DFT results

HgSb2Se2Cl2 in C2/m, monoclinic | HSE | calculated band gap 1.28 eV
ZnAlB4 in Immm, orthorhombic | PBEsol+D3 | formation energy 0.06 eV per atom